r²SCAN gives orthorhombic LuAlGeO₅ (Pbam, No. 55) an electron effective mass for density of states calculations of 0.45 m_e, an electron effective mass in the lightest direction of 0.43 m_e, an electron effective mass in the heaviest direction of 0.50 m_e, an energy of the next band above the CBM at the same k-point, relative to the CBM of 1.00 eV, a hole DOS mass of 7.56 m_e and a lowest hole effective mass in any crystal direction of 4.58 m_e. r²SCAN+rVV10 predicts that tetragonal ZnBe₂I₄Br₂ (I4̄2d, No. 122) has a heat of formation of -0.8 eV per atom. r²SCAN+rVV10 gives orthorhombic Sb₂O₃ (Ama2, No. 40) a calculated band gap E_g of 3.5 eV. When Sb2O3 (phase not stated) is measured, the band gap is 4.2 eV. r²SCAN+rVV10 predicts that PmTeCl (P4/nmm) (remark: 4f levels left out) has a calculated lowest direct bandgap of 0.74 eV. r²SCAN predicts that Ag2NiO2 (C2/m) (remark: the magnetic order is undecided) has a total magnetic moment per atom of 0.0 Bohr magnetons per atom. r²SCAN gives cubic TiRu₃ (Pm3̄m, No. 221) an atomic volume of 14 Å³/atom. r²SCAN predicts that Nd3NbO7 (C2221) has a shear modulus μ of 74 GPa and a Young's modulus of elasticity of 188 GPa. r²SCAN gives orthorhombic LiSr₃NbN₄ (Pnna, No. 52) an atomic volume of 17 Å³/atom. r²SCAN predicts that monoclinic K₂Tl₂SiTe₄ (C2/c, No. 15) has a ρ_calc of 4.69 g/cm³, an energy above the lowest-energy combination of other phases of 24 meV atom⁻¹ and an atomisation energy per atom of 2.82 eV per atom. GGA-PBE gives trigonal ZrNbGaC (P3̄m1, No. 164) a heat of formation of -0.6 eV per atom. r²SCAN gives hexagonal Nb₃SiB₅ (P6̄2m, No. 189) a total magnetic moment per atom of 0.0 Bohr magnetons per atom. HSE06+D3 predicts that tetragonal Cd₂SBr₂ (I4̄m2, No. 119) has a calculated lowest direct bandgap of 3.05 eV and a ρ_calc of 4.76 g/cm³. HSE gives Sc6WO12 (R-3) a calculated lowest direct bandgap of 4.83 eV. PBEsol, quasi-harmonic to first order gives CaPtAs (P63/mmc) a PBEsol coefficient of linear thermal expansion (CLTE) at 300 K, averaged over the three axes of 11.8 ppm/°C, a DFT-PBEsol average linear TEC in the range 300–1000 K of 12.2 ppm/°C and an average Grüneisen parameter at 300 K (PBEsol) of 1.31. r²SCAN+D4 gives AsOBr (P21/c) a ρ_calc of 3.90 g/cm³ and an energy above the lowest-energy combination of other phases of 3 meV atom⁻¹. G₀W₀@r²SCAN predicts that Li4MoO5 (Cc) (start: r²SCAN) has a min. E_g^dir (G0W0, r2SCAN start) of 4.49 eV and a direct QP gap minus fundamental QP gap (G_0W_0 from r2SCAN) of 0.00 eV.